Calculated properties

polar orthorhombic hafnium dioxide (Pca2_1, orthorhombic), defect pair of Si at the Hf position and an O self-interstitial, charge -1, spin 1/2, about C1 symmetry, nucleus: Hf with 8 O at 2.12 to 2.44 Å, 2.26 Å from the atom with the most spin / r²SCAN on HSE06 geometries (remark: this charge is never the stable one; the electron may be partly the host's own) / net unpaired spin inside the atomic Voronoi polyhedron -0.009 electrons
rutile SnO2 (P42/mnm), Al on Sn's site next to Sb on Sn's site, charge +1, spin 1/2, about C1 symmetry, nucleus: Sn with 6 O at 2.06 to 2.09 Å, 3.67 Å from the atom with the most spin / r²SCAN on HSE06 geometries / net unpaired spin inside the atomic Voronoi polyhedron -0.001 electrons
Si (silicon), defect pair of Zn at a substitutional site and Na in an interstitial position, charge 0, spin 1/2, about Cs symmetry, nucleus: Si with 4 Si at 2.35 to 2.36 Å, 6.05 Å from the atom with the most spin / r²SCAN on HSE06 geometries (remark: probably depends on the cell's size) / net unpaired spin inside the atomic Voronoi polyhedron 0.024 electrons
3C-silicon carbide (F-43m, cubic), Ag at the Si position, 3C polytype, charge -2, spin 1/2, about C3v symmetry, nucleus: C with 3 Si at 1.83 to 1.84 Å and 1 Ag at 2.16 Å, with the most spin / r²SCAN on HSE06 geometries / net unpaired spin inside the atomic Voronoi polyhedron 0.393 electrons
zincblende Si0.5Ge0.5, Ag at the Si position, an ordered alloy, charge -1, spin 1, about C3v symmetry, nucleus: Si with 4 Ge at 2.39 to 2.41 Å, 3.9 Å from the atom with the most spin, mean of 6 alike / PBEsol on HSE06 geometries (remark: the ground state is unsure) / net unpaired spin inside the atomic Voronoi polyhedron 0.041 electrons
monoclinic zirconium oxide (P2_1/c, monoclinic), defect pair of Ga at the Zr position and Nb at the Zr position, charge -1, spin 1/2, about C1 symmetry, nucleus: Zr with 7 O at 2.06 to 2.27 Å, 3.43 Å from the atom with the most spin / PBEsol on HSE06 geometries / net unpaired spin inside the atomic Voronoi polyhedron 0.013 electrons
ordered Hf0.5Zr0.5O2 (Pc, monoclinic), defect pair of Y at the Zr position and H in an interstitial position, polar orthorhombic phase, Hf and Zr in alternate (001) planes, charge -1, spin 1/2, about C1 symmetry, nucleus: Zr with 7 O at 2.05 to 2.25 Å, 3.53 Å from the atom with the most spin / DD-PBE0 on HSE06 geometries (remark: this charge is never the stable one) / net unpaired spin inside the atomic Voronoi polyhedron 0.019 electrons
tetragonal strontium titanium oxide, Ru at the Ti position, charge -1, spin 1/2, about C4h symmetry, nucleus: Ti with 6 O at 1.90 to 1.99 Å, 3.88 Å from the atom with the most spin, mean of 4 alike / HSE06 (remark: some of the distortion may be the host's own) / net unpaired spin inside the atomic Voronoi polyhedron 0.003 electrons / d contribution to the site's PAW-sphere spin magnetisation 0.003 electrons
α-quartz silicon dioxide, defect pair of Sn at the Si position and Cu in an interstitial position, charge 0, spin 1/2, about C1 symmetry, nucleus: Cu with 3 O at 1.97 to 2.05 Å, part of the defect, 3.0 Å from the atom with the most spin / PBEsol on HSE06 geometries (remark: this charge is never the stable one) / net unpaired spin inside the atomic Voronoi polyhedron 0.036 electrons
diamond-cubic Ge (Fd-3m), In on Ge's site next to a vacancy of Ge, at the measured lattice, charge -2, spin 1/2, about C2h symmetry, nucleus: Ge with 3 Ge at 2.46 to 2.49 Å and 1 In at 2.83 Å, 3.74 Å from the atom with the most spin, mean of 2 alike / r²SCAN on HSE06 geometries (remark: probably depends on the cell's size; sensitive to the k-mesh) / net unpaired spin inside the atomic Voronoi polyhedron -0.001 electrons
GaN (gallium(III) nitride), K at the Ga position, charge 0, spin 1, about Cs symmetry, nucleus: K with 5 N at 2.35 to 3.05 Å, part of the defect, 2.35 Å from the atom with the most spin / PBEsol on HSE06 geometries / net unpaired spin inside the atomic Voronoi polyhedron 0.080 electrons
beta-Si3N4 (P63/m), Rh on Si's site, charge -2, spin 3/2, about Cs symmetry, nucleus: Rh with 4 N at 2.00 to 2.07 Å, part of the defect and with the most spin / PBEsol on HSE06 geometries / net unpaired spin inside the atomic Voronoi polyhedron 1.861 electrons
HfSiO4 (I41/amd), Co on Hf's site, charge -3, spin 1, about C2v symmetry, nucleus: Hf with 8 O at 2.00 to 2.36 Å, 3.4 Å from the atom with the most spin, mean of 2 alike / HSE06 / net unpaired spin inside the atomic Voronoi polyhedron -0.005 electrons / d contribution to the site's PAW-sphere spin magnetisation -0.005 electrons
ZrSiO4 (I41/amd), P on Si's site, charge 0, spin 1/2, about Cs symmetry, nucleus: Si with 4 O at 1.61 to 1.63 Å, 3.67 Å from the atom with the most spin, mean of 2 alike / PBEsol on HSE06 geometries (remark: this charge is never the stable one; not a gapped ground state in this method) / net unpaired spin inside the atomic Voronoi polyhedron 0.004 electrons
α-aluminium oxide, defect pair of Ga at the Al position and Mg at the Al position, charge +1, spin 1, about C1 symmetry, nucleus: O with 4 Al at 1.88 to 2.05 Å, 7.2 Å from the atom with the most spin / r²SCAN on HSE06 geometries / net unpaired spin inside the atomic Voronoi polyhedron 0.192 electrons
AlN (aluminum nitride), defect pair of Li at the Al position and S at the N position, charge +2, spin 3/2, about C3v symmetry, nucleus: Al with 4 N at 1.87 to 1.89 Å, 1.89 Å from the atom with the most spin, mean of 6 alike / r²SCAN on HSE06 geometries (remark: the ground state is unsure) / net unpaired spin inside the atomic Voronoi polyhedron -0.005 electrons